DFT results

RPBE predicts that selenium diffusion along the CSL heterointerface of Rh(111) and Al-terminated α-phase Al₂O₃(0001) (3:1 coincidence cell, rotation angle 30°, Al₂O₃ strained by -2.2% and -2.2%) (remark: the same calculation in r2SCAN missed its lab check; an idealized interface; the cell's two interfaces act on each other across the thin layer) has a relative energy of substitutional Se, referenced to the most stable Se state there of 0.00 eV and a relative stability of the Se_Rh–V_Rh pair (energy above the most stable Se state there) of 0.30 eV.